orthorhombic W2Ti2Si3Ge (space group Pmm2), ε_biax = +2% in the (010) plane | GGA-PBEsol | electronic density of states near the Fermi level (within about 0.2 eV): 0.446 states/eV per atom | strain-induced change in total energy: 8.570 meV atom⁻¹ | avg. in-plane stress (+ = tension): 4.506 GPa
BiSbSe2Te, sheet | GGA-PBEsol | lowest optical phonon frequency at Γ (imaginary shown as negative): 46.84 cm⁻¹
hexagonal PtNiGe (space group P6_3/mmc) | GGA-PBEsol | electronic density of states near the Fermi level (within about 0.2 eV): 0.631 states/eV per atom
cubic FeS (space group F-43m) | GGA-PBEsol | electronic density of states near the Fermi level (within about 0.2 eV): 0.830 states/eV per atom | average Fermi velocity: 4.018 10⁵ m/s | spin polarization ratio near the Fermi energy: 18.88 % | max. atomic spin moment ms: 0.445 μ_B [expt.: FeS (hexagonal): ordered moment = 4 μB (for Fe, neutron diffraction)]
Hf2TiSe6, sheet | GGA-PBEsol | workfunction: 5.3 eV
orthorhombic Nb2PtPdSi2 (space group Pmn2_1), ε_biax = +3% in the (001) plane | GGA-PBE | electronic density of states near the Fermi level (within about 0.4 eV): 0.559 states/eV per atom
orthorhombic Bi4O4TeSe (space group Cmmm) | GGA-PBEsol | formation energy from the elements: -1.0 eV/atom
hexagonal IrCu (space group P-6m2) | GGA-PBEsol (remark: without LO-TO splitting) | highest phonon wavenumber at q = 0 (without LO–TO splitting): 248 cm⁻¹
lonsdaleite Ge, relaxed from the hexagonal diamond structure | GFN1-xTB (tight binding) | C44: 26.84 GPa | ΔE (vs. P63/mmc phase): 1.64 meV atom⁻¹ | polycrystalline Poisson's ratio ν (Hill average): 0.309 | Vickers hardness (empirical model): 4.604 GPa | speed of sound (longitudinal, polycrystalline): 4.723 km/s | polycrystalline shear wave velocity: 2.481 km/s [expt.: Ge (Fd-3m): longitudinal speed of sound = 5400 m/s, transverse speed of sound = 3.1 km/s (293 K); Ge (diamond cubic, Fd-3m): Poisson's ratio = 0.278 (125 to 375 K); Ge (diamond, Fd-3m): Knoop hardness = 800 kgf/mm², or 7.85 GPa (298 K)]
rhombohedral Mo3TaCo12 (space group R-3m) | EAM (force field) (remark: without LO-TO splitting) | highest phonon wavenumber at q = 0 (without LO–TO splitting): 296 cm⁻¹
trigonal V6PN2 (space group P312) | PET-OMAD-S (machine-learned potential) | formation energy from the elements: -0.8 eV/atom
tetragonal Th3Ge2 (space group P4/mbm), ε_biax = -1.5% in the (001) plane | PET-OMat-S (machine-learned potential) | lowest optical phonon frequency at Γ (imaginary shown as negative): 58.19 cm⁻¹
monoclinic MnV2O6 (space group C2/m), under 16 GPa pressure | HSE | magnetic moment per atom: 0.6 Bohr magnetons per atom
TiTaAl4 (space group Amm2) | PET-MAD-S 1.6 (machine-learned potential) | lowest optical phonon frequency at Γ (imaginary shown as negative): 166.6 cm⁻¹
δ′-NbN (space group P63/mmc), -3% biaxial strain in the (10-10) plane, other dimensions held | GGA-PBE | electronic density of states near the Fermi level (within about 0.2 eV): 0.189 states/eV per atom | average Fermi velocity: 5.347 10⁵ m/s
rhombohedral CdB2ZrO6 (space group R-3), ε_biax = +1% in the (0001) plane | GGA-PBE | volume per atom: 11 A^3/atom
tetragonal Hf2SnSiO8 (space group I-4m2) | SevenNet-0 (machine-learned potential) (remark: without LO-TO splitting) | highest phonon wavenumber at q = 0 (without LO–TO splitting): 911 cm⁻¹
orthorhombic Y2GaAlN4 (space group Imma), Imma configuration, 62% heteroatomic pairs | MACE-MPA-0+D3(BJ) (machine-learned potential) | E − E(P2/m ordering): 64.48 meV atom⁻¹
trigonal Cd2ZnS2Se (space group P3m1), ε_[11-20] = +2.4%, uniaxial | HSE06@PBE | computed E_gap: 1.8 eV
monoclinic TaVS5 (space group Pm) | DFT-LDA | crystallographic density Dx: 4.807 g/cc | ⟨dNN⟩: 2.269 Å | a: 4.530 Å | lattice parameter b: 4.114 Å | c lattice constant: 7.274 Å | cell angle beta (conventional cell): 91.81 degrees
TaNbO5 (space group P21/m), -1.5% biaxial strain in the (001) plane | GGA-PBE | average electron effective mass: 0.50 mₑ
orthorhombic AlInGa6Sb6As2 (space group Imm2), under uniaxial strain of -2.4% in the [010] direction, other dimensions fixed | r²SCAN | ⟨dNN⟩: 2.572 Å | shortest Sb–neighbor distance in the first coordination shell: 2.607 Å | distance from Sb to its farthest first-shell neighbor: 2.716 Å
GaAlB2N4 (space group Cm), +2.4% biaxial strain in the (001) plane, other dimensions held | GGA-PBEsol | ⟨dNN⟩: 1.689 Å | shortest N–neighbor distance in the first coordination shell: 1.522 Å | distance from N to its farthest first-shell neighbor: 1.867 Å
monoclinic ScGaAl2O6 (space group Cm) | rSCAN | average electron effective mass: 0.42 mₑ